Simulation summary

Cd substituting for Mg in Mg3RhPd2Ga3 (space group P-62m) (1 in 9) was studied in TM, where its N(E) within ~0.4 eV of EF equals 0.410 states/eV per atom.
A neutral V(In) center (4-fold site) in In₃AuBa (space group I4mm) (supercell size: 25 atoms) was studied in hybrid DFT (HSE06), where its N(E) within ~0.4 eV of EF equals 0.383 states/eV per atom.
A neutral V(Mo) center in Al₄Mo₂Sc (space group I4/mmm) (supercell size: 28 atoms) was studied in DFT (PBEsol), where its N(E) within ~0.4 eV of EF equals 0.491 states/eV per atom.
TiPtCoCu (space group P21/m) was studied in BLYP (remark: doubtful: the average over energy may be far from the value at the Fermi level itself, and can even change the other way), where its N(E) within ~0.4 eV of EF equals 0.762 states/eV per atom.
Within DFT (r2SCAN), a neutral Nb-on-Pt antisite (next to 3 Nb and 9 Pt) in NbPt7 (space group C2/m) (32-atom cell) is found to have a N(E) within ~0.4 eV of EF of 0.683 states/eV per atom.
Within DFT (PBEsol), AlCoIrTi (space group F4̄3m) is found to have a N(E) within ~0.4 eV of EF of 0.514 states/eV per atom and a largest on-site spin moment of 0.929 μ_B.
A Mn(Ir) center in Ir₂Nb₂Ca (space group I4/mmm) (1 in every 10 substituted) was studied in hybrid DFT (HSE06), where its N(E) within ~0.4 eV of EF equals 0.373 states/eV per atom.
Within r2SCAN+D3(BJ)-ATM, WYO₄ (space group C2/c) is found to have a N(E) within ~0.4 eV of EF of 0.432 states/eV per atom.